According to harmonic transition-state theory on rev-vdW-DF2, cyclo[C(C(C)(CH2))CH(O)CHC(C)CHCH]* + O* → cyclo[C(C(C)(CH2))CH(O)CC(C)CHCH]* + OH* on Ru(0001) (remark: this method missed its lab check on barriers) has a log₁₀(k_1/s⁻¹), forward step, per site with θ = 1 for each adsorbed reactant, T = 200 °C of -9.0, a log₁₀(k_1/s⁻¹), forward step, per site with θ = 1 for each adsorbed reactant, T = 300 °C of -5.0, a log₁₀(k_1/s⁻¹), forward step, per site with θ = 1 for each adsorbed reactant, T = 400 °C of -2.2 and a log10 of the backward rate constant in site⁻¹ s⁻¹ at 300 °C and unit coverages of 7.8.
According to harmonic transition-state theory on RPBE//rev-vdW-DF2, the reaction Mo(C6H6)2* + O* → Mo(cyclo[CCHCHCHCHCH])(C6H6)* + OH* on Mo(110) precovered with 9.1 O per nm² (simulation cell of 1.75 nm² in the surface plane) (remark: the barrier may be far too high, as the path may not begin at the reactant's lowest pose; may be too fast, as any rise to the separated fragments isn't counted) has a log₁₀(k_1/s⁻¹), forward step, per site with θ = 1 for each adsorbed reactant, T = 200 °C of -4.8, a log₁₀(k_1/s⁻¹), forward step, per site with θ = 1 for each adsorbed reactant, T = 300 °C of -1.7 and a log₁₀(k_1/s⁻¹), forward step, per site with θ = 1 for each adsorbed reactant, T = 400 °C of 0.5.